amorphous HfO2 with 6.7 OH per nm², tris(cyclopentadienyl)lanthanum adsorbed, 1.19 nm² cell, gas at 10 Pa by transition-state theory on optB88-vdW//r²SCAN+rVV10 (remark: not checked against measurements; one patch of a glass that a learned potential made) → base-10 logarithm of the equilibrium fractional coverage of the intact adsorbate at 250 °C, without reactions -0.1
bare tungsten(110), trichloro(cyclopentadienyl)hafnium adsorbed on a full inhibitor layer of aniline (bound by aniline → C6H6N* + ½ H2; 2.7 per nm²), less one molecule per cell,, cell footprint 1.48 nm², gas pressure set to 10 Pa by transition-state theory on rev-vdW-DF2//r²SCAN+rVV10 (remark: not checked against measurements; with estimated vibrations) → base-10 logarithm of the equilibrium fractional coverage of the intact adsorbate at 250 °C, without reactions -0.8
clean TiN(100) surface, bis(ethylcyclopentadienyl)ruthenium adsorbed on a full inhibitor layer of acetone (bound by acetone → C3H5O* + ½ H2; 3.4 per nm²), cell footprint 1.78 nm², gas pressure set to 10 Pa by transition-state theory on r²SCAN+rVV10 (remark: not checked against measurements; with estimated vibrations) → base-10 logarithm of the equilibrium fractional coverage of the intact adsorbate at 250 °C, without reactions -8.4
a-SiO₂ (4.1 OH/nm²), tricarbonyl(trimethylenemethane)ruthenium adsorbed on a full inhibitor layer of phenol (bound by phenol + OH* → C6H5O* + H2O; 4.1 per nm²), less one molecule per cell,, cell footprint 1.45 nm², gas pressure set to 10 Pa by transition-state theory on r²SCAN+rVV10 (remark: not checked against measurements; one patch of a glass that a learned potential made; the slab has a lower form; with estimated vibrations) → base-10 logarithm of the equilibrium fractional coverage of the intact adsorbate at 250 °C, without reactions -8.4